First-principles data

r2SCAN run on orthorhombic LaGaOS2 in Pca2_1, no. 29, at T = 600 K finished: phonon frequency at 50% of cumulative κ_lat (grain size 100 nm) = 61 cm^-1, phonon frequency at 90% of cumulative κ_lat (grain size 100 nm) = 287 cm^-1
r2SCAN run on rhombohedral La3O3S in R-3, no. 148, at T = 300 K finished: median mean free path of heat carriers = 81 nm, κ-weighted median phonon speed = 2.6 km s⁻¹, median heat-carrier lifetime = 29 ps